Computed values

[optB88-vdW] tetragonal HfAg (P4/nmm, no. 129): average DOS within approximately ±0.4 eV of the Fermi level = 0.518 states/eV per atom
[rVV10] HfSnPt3Se10 (P3m1), at 1.5 GPa: average DOS within approximately ±0.4 eV of the Fermi level = 0.218 states/eV per atom
[LDA] monoclinic La2PdSi3 (C2, no. 5): average DOS within approximately ±0.4 eV of the Fermi level = 0.512 states/eV per atom
[LDA] tetragonal Pd3Al (P4/mbm, no. 127): average DOS within approximately ±0.4 eV of the Fermi level = 0.637 states/eV per atom
[PBEsol] orthorhombic BaSrLa2Au8 (Immm, no. 71): average DOS within approximately ±0.4 eV of the Fermi level = 0.566 states/eV per atom, ω_max(Γ) of the simulation cell = 135.0 cm⁻¹, mixing energy relative to BaLaAu4 and SrLaAu4 in the P6/mmm structure = 1.473 meV atom⁻¹
[SG4] BaZnGe (P4/nmm): average DOS within approximately ±0.4 eV of the Fermi level = 0.208 states/eV per atom, ω_max(Γ) of the simulation cell = 181.4 cm⁻¹
[PBEsol] Ca2O2Cl3 (C2/m): average DOS within approximately ±0.4 eV of the Fermi level = 0.431 states/eV per atom
[HSE06] monoclinic Rh5Pb (P2/m, no. 10): average DOS within approximately ±0.4 eV of the Fermi level = 0.804 states/eV per atom
[r2SCAN] hP12-WB2 (P63/mmc): average DOS within approximately ±0.4 eV of the Fermi level = 0.259 states/eV per atom
[r2SCAN] hexagonal HfCuGa (P-6m2, no. 187), at the lattice parameters of HfAuGa: average DOS within approximately ±0.4 eV of the Fermi level = 0.517 states/eV per atom, ω_max(Γ) of the simulation cell = 191.2 cm⁻¹
[HSEsol] AlB2-type ScZn2: average DOS within approximately ±0.4 eV of the Fermi level = 0.485 states/eV per atom
[WC] orthorhombic Hf3ZrTi2Au3Cu3 (Cmm2, no. 35): average DOS within approximately ±0.4 eV of the Fermi level = 0.561 states/eV per atom